First-principles data

r²SCAN predicts that Ba replacing Na (Ba_{Na}) in NaBiF6 (R-3) (substituted fraction x = 1/4) (remark: doubtful) has a substitution energy E_sub of -3.69 eV. GGA-PBEsol gives SnGe3STe3 (Pm) a calculated HOMO-LUMO gap of 0.057 eV. PET-OMat-S (machine-learned potential) gives a neutral vacancy on the Sb sublattice (V_{Sb}) in SrScSb (I4/mmm) (30-atom supercell, elemental reference states) an energy of formation of 3.64 eV. SevenNet-l3i5 (machine-learned potential) predicts that a neutral vacancy on the Te sublattice (V_{Te}) (next to 3 Ge) in Ge2Bi2STe4 (R3m) (36-atom supercell, elemental reference states) (remark: doubtful: it includes the strain energy of another functional's geometry) has an energy of formation of 1.43 eV. r²SCAN gives a neutral Au interstitial (Au_{i}) in La2AuGe (P4/mmm) (32-atom supercell, elemental reference states) (remark: doubtful: it includes the strain energy of another functional's geometry) an energy of formation of 0.50 eV. HSE predicts that Ge replacing Sb (Ge_{Sb}) in Th3Sb4 (I-43d) (substituted fraction x = 1/16) (remark: doubtful: it includes the strain energy of another functional's geometry) has a substitution energy E_sub of 1.05 eV. r2SCAN+D3(BJ) gives HfSnS4 (Pmc21) a formation energy per atom of -1.18 eV per atom. BLYP gives Pb replacing Mg (Pb_{Mg}) in CaIrO3-type MgGeO3 (substituted fraction x = 1/6) (remark: doubtful: it includes the strain energy of another functional's geometry) a substitution energy E_sub of 5.33 eV. EAM (force field) predicts that Pt8Ag (P-31m) has a compression modulus of 273 GPa. GGA-PBEsol gives CaMg6Zn6 (P6/mmm) a density of states N(E) averaged over approximately EF ± 0.4 eV of 0.319 states/eV per atom. r²SCAN gives Si substituting for Ge in YGeS (I4/mmm) (1 in 10) a density of states N(E) averaged over approximately EF ± 0.4 eV of 0.331 states/eV per atom. mBEEF predicts that an In6Al7(10-11) slab (R-3m) (t_film = 9.5 Å) has a density of states N(E) averaged over approximately EF ± 0.2 eV of 0.415 states/eV per atom. PBEsol+DMFT predicts that a film with its surfaces parallel to the (001) planes of Ru2Co3 (t_film ≈ 13 Å, surface ∥ parent {110}_cubic) has a largest long-lived d-shell local moment in the paramagnetic state of 0.738 Bohr magnetons, a maximum instantaneous local moment of a d shell of 1.637 Bohr magnetons and a m*/m_band of 1.888. optPBE-vdW predicts that Sb replacing As (Sb_{As}) in Pt5NiAs (Pmmm) (substituted fraction x = 1/4) has a density of states N(E) averaged over approximately EF ± 0.4 eV of 1.125 states/eV per atom, a net μ_spin per cell of 0.000 Bohr magnetons and a maximum spin magnetic moment on a single atom of 0.500 Bohr magnetons. MVS gives a RhAl2(10-10) slab (P-62m) (t_film = 6.1 Å) a work function Φ of 4.63 eV. PBEsol+DMFT predicts that Ba2LaFe3O9 (P-3m1) has a largest long-lived d-shell local moment in the paramagnetic state of 4.128 Bohr magnetons and a maximum instantaneous local moment of a d shell of 4.236 Bohr magnetons. GGA-PBEsol gives Bi replacing In (Bi_{In}) (site 3 of 3) in Pt3In2 (P63/mmc) (substituted fraction x = 1/16) a density of states N(E) averaged over approximately EF ± 0.4 eV of 0.250 states/eV per atom. r2SCAN+D3(BJ) predicts that Cr replacing vanadium (Cr_{V}) in WVS4 (P-3m1) (substituted fraction x = 1/6) has a unit-cell edge length a of 3.164 Å, a c lattice constant of 24.38 Å, an average bond length at the dopant site (6 nearest neighbors) of 2.345 Å and a per-atom volume change ΔV/V0 of -0.452 %. r²SCAN predicts that an Ag2MnCr2S6(010) slab (C2/m) (t_film = 10.2 Å) has a CBM depth below vacuum of 4.88 eV. HSE gives a Mg2Sc2Cu(110) slab (I4/mmm) (t_film = 9.2 Å) a calculated band gap of 0.00 eV. PBEsol+U gives a neutral vacancy on the O sublattice (v_{O}) (site 1 of 5) in Ca2VMnO7 (Cm) (33-atom simulation cell) a calculated width of the largest electronic gap close to EF of 1.143 eV and a calculated HOMO-LUMO gap of 1.143 eV. MS0 gives a GaAl5(11-20) slab (P-6m2) (t_film = 7.1 Å) (remark: doubtful: it includes the strain energy of another functional's geometry) an E_surf of 1.06 J/m2. GGA-PBEsol gives ScCuB (Cmcm) a softest optical mode frequency at q = 0 (negative if unstable) of 140.4 1/cm. r²SCAN gives Y2Pt4NiGa3 (C222) a density of states N(E) averaged over approximately EF ± 0.4 eV of 0.513 states/eV per atom.